Calculated properties

Ge_S defect in a free-standing 2H-MoS2 monolayer by HSE06 (remark: such sites, shapes and spins missed their lab check) → μ_spin, net, at charge -1 1 μB, Ge–Mo bond length to the nearest neighbor (q = -1) 2.52 Å, q_Bader(Ge), charge state -1 0.10 e, μ_spin, net, at charge -2 0.0 μB, Ge–Mo bond length to the nearest neighbor (q = -2) 2.65 Å, q_Bader(Ge), charge state -2 0.05 e
near-interface oxygen vacancy in a-Al2O3/a-InGaZnO4, site in the amorphous InGaZnO4 film, 0.2 Å off interface 1, bonds to 1 aluminum, 1 gallium and 1 zinc by HSE06 (remark: one site in one model) → integrated spin density in charge state +2 0.00 μB, shortest distance between neighbouring atoms across the vacancy, Ga-Al, charge state +2 3.28 Å